Calculated properties

When FeSbTe (space group P2_1/c, no. 14) (+2.25% uniaxial deformation along [100]) is calculated with DFT-PBEsol, the volume is 20.0 Å³ per atom.
We ran DFT-r2SCAN on Sr6IrO (space group P-31m, no. 162) (-0.8% uniaxial deformation along [0001]) and found that its volume is 40.0 Å³ per atom.
When HgBrI (space group Cmc21) is calculated with vdW-DF-C09 (remark: doubtful: it relaxed to a cell whose proportions differ from the given one's by over 8%), the volume is 31.5 Å³ per atom.
We ran MACE-MPA-0 (machine-learned potential) on ScAgCu2F8 (space group I-4, no. 82) and found that its volume is 12.9 Å³ per atom.
We ran DFT-r2SCAN on TlGaO2 (space group Ima2, no. 46) and found that its volume is 15.8 Å³ per atom.
When CaFe2Si2 (space group I4/mmm, no. 139) is calculated with SOGGA11, the volume is 16.4 Å³ per atom.
We ran DFT-HSE06 on Ti6C3S2 (space group C2/m, no. 12) (biaxial ε_∥ = +1%, (100) plane) and found that its volume is 13.1 Å³ per atom.
We ran SG4 on Pb4SnSe5 (space group R-3m, no. 166) (P = 4.5 GPa) and found that its volume is 25.8 Å³ per atom.